Computed values

α-gallium(III) nitride, -1% (10-10) biaxial strain by PBEsol -> energy difference ΔE with respect to the unstrained lattice 3.178 meV per atom, average in-plane stress (tensile positive) -3.935 GPa
As1 Ga3 P2 [P3m1], -3% (0001) biaxial strain by GFN1-xTB (tight binding) -> energy difference ΔE with respect to the unstrained lattice 19.71 meV per atom, average in-plane stress (tensile positive) -4.788 GPa
bismuth selenobromide (BiSeBr) [P21/m], shear strain of +2.25% between the [010] and [100] directions by rVV10 -> energy difference ΔE with respect to the unstrained lattice 0.400 meV per atom, shearing stress 0.174 GPa
Si5 Sn1 [Imm2], -3% axial strain in the [001] direction by GFN1-xTB (tight binding) -> energy difference ΔE with respect to the unstrained lattice 5.029 meV per atom, tension-positive uniaxial stress -2.234 GPa
wurtzite-stannite Ag2ZnSiS4, +2% (001) biaxial strain, out-of-plane dimension fixed by PBEsol+D3 -> energy difference ΔE with respect to the unstrained lattice 8.155 meV per atom, average in-plane stress (tensile positive) 3.192 GPa
potassium hexafluoroarsenate (KAsF6) [R-3], +1.5% axial strain in the [0001] direction by r²SCAN -> energy difference ΔE with respect to the unstrained lattice 0.352 meV per atom, tension-positive uniaxial stress 0.539 GPa
Al7 As3 P2 Sb2 [R3m], +3% (10-10) biaxial strain by PBEsol -> energy difference ΔE with respect to the unstrained lattice 17.57 meV per atom, average in-plane stress (tensile positive) 3.804 GPa
Cd1 F6 Sr1 Zn1 [P312], -1% (0001) biaxial strain by PBEsol -> energy difference ΔE with respect to the unstrained lattice 0.768 meV per atom, average in-plane stress (tensile positive) -0.804 GPa
cesium hexabromotungstate(V) (CsWBr6) [R-3m], +1.5% (0001) biaxial strain by HSE06 -> energy difference ΔE with respect to the unstrained lattice 0.518 meV per atom, average in-plane stress (tensile positive) 0.108 GPa
Be2 F5 Rb1 [C2], shear strain of +2.25% between the [001] and [010] directions by PBEsol -> energy difference ΔE with respect to the unstrained lattice 0.266 meV per atom, shearing stress 0.264 GPa
hexagonal diamond silicon, +3% (10-10) biaxial strain by WC -> energy difference ΔE with respect to the unstrained lattice 22.83 meV per atom, average in-plane stress (tensile positive) 5.780 GPa
scandium(III) selenide (Sc2Se3) [Immm], +0.5% axial strain in the [010] direction by SCAN+rVV10 -> energy difference ΔE with respect to the unstrained lattice 0.165 meV per atom, tension-positive uniaxial stress 0.700 GPa
Ga1 In4 P2 Sb3 [R3m], +2.4% (0001) biaxial strain, out-of-plane dimension fixed by PET-OMat-S (machine-learned potential) -> energy difference ΔE with respect to the unstrained lattice 10.71 meV per atom, average in-plane stress (tensile positive) 2.195 GPa
F8 Mg1 Y2 [C2/m], +1.5% axial strain in the [010] direction by PET-OMat-S (machine-learned potential) -> energy difference ΔE with respect to the unstrained lattice 1.534 meV per atom, tension-positive uniaxial stress 2.436 GPa
Br1 H2 I3 Tl2 [Fmm2], -0.5% (001) biaxial strain by SCAN+rVV10 -> energy difference ΔE with respect to the unstrained lattice 0.230 meV per atom, average in-plane stress (tensile positive) -0.178 GPa
CsKH2S2 [Pm], -2% biaxial strain in the (100) plane by optB88-vdW -> energy difference ΔE with respect to the unstrained lattice 1.764 meV per atom, average in-plane stress (tensile positive) -0.547 GPa
Li2MgBr4 [Cmmm], +2.25% shear strain between [100] and [001] by LAK -> energy difference ΔE with respect to the unstrained lattice 0.374 meV per atom, shearing stress 0.221 GPa
Cs1 Ge2 K1 Pd1 [P-6m2], +2% (10-10) biaxial strain, out-of-plane dimension fixed by SOGGA -> energy difference ΔE with respect to the unstrained lattice 8.357 meV per atom, average in-plane stress (tensile positive) 1.618 GPa
zinc hexafluorozirconate (ZnZrF6) [R-3], +1.6% axial strain in the [0001] direction by PET-OMAD-S (machine-learned potential) -> energy difference ΔE with respect to the unstrained lattice 0.896 meV per atom, tension-positive uniaxial stress 0.711 GPa
Ac4Se3STe2 [Cm], +1% uniaxial strain along [010] by r²SCAN -> energy difference ΔE with respect to the unstrained lattice 0.454 meV per atom, tension-positive uniaxial stress 0.416 GPa
greenockite (cadmium sulphide), +1.5% [1-100] uniaxial strain, lateral dimensions fixed by Stillinger-Weber (force field) -> energy difference ΔE with respect to the unstrained lattice 2.037 meV per atom, tension-positive uniaxial stress 1.749 GPa
WZ aluminum arsenide, +1.2% axial strain in the [0001] direction by AM05 -> energy difference ΔE with respect to the unstrained lattice 1.317 meV per atom, tension-positive uniaxial stress 1.558 GPa
GaNbO4 [C2/m], +1.5% biaxial strain in the (010) plane by PBEsol -> energy difference ΔE with respect to the unstrained lattice 5.067 meV per atom, average in-plane stress (tensile positive) 4.210 GPa
Li3 P1 Se3 Te1 [Cm], +1.5% (100) biaxial strain by PET-MAD-S 1.6+D3(BJ) (machine-learned potential) -> energy difference ΔE with respect to the unstrained lattice 1.864 meV per atom, average in-plane stress (tensile positive) 0.826 GPa